Calculated properties

[r2SCAN+rVV10] clean Si(100)-p(2×2) surface with asymmetric dimers, surface Si atom (bonded to 3 Si, and to Cl of the adsorbate; 0.3 Å below the adsorbate-free surface's top heavy atom) beside reacted Si2Cl6 (split into Cl5Si2 (on Si) and Cl (on Si)), surface coverage 0.85 nm⁻² (remark: other products may be lower): shortest bond length Si-Si = 2.36 Å, longest bond length Si-Si = 2.41 Å, bond length Si-Cl (to the adsorbate) = 2.08 Å